clean 2×1-reconstructed Si(001) surface, gain peak (mostly the symmetric Ge-H stretch of GeH3 bonded to Ge) in the infrared difference spectrum (after less before, reacting groups only, field normal to the surface, 20 cm-1 line width) of the step GeH4(g) → GeH3* + H* (at neighbouring atoms of two dimers in one row (bare Si and bare Ge)), 2.4 nm² surface cell by r2SCAN+rVV10 (remark: not checked against measurements; this method's intensities are noisy on Si and Ge, and weak ones by twofold or more; the product may have lower forms) -> IR intensity gained per cell (single-line equivalent at equal height) 37 km/mol
(101) surface of α-cristobalite SiO$_{2}$ with 4.9 Q³ silanols/nm², gain peak (mostly the bend of CH bonded to two C and Hf) in the infrared difference spectrum (after less before, reacting groups only, field normal to the surface, 20 cm-1 line width) of the step O-H* + Hf(MeCp)2Me(OMe) → O-Hf(MeCp)2(OMe)* + CH4, 1.6 nm² surface cell by r2SCAN+rVV10 (remark: not checked against measurements; the product may have lower forms) -> IR intensity gained per cell (single-line equivalent at equal height) 2.5 km/mol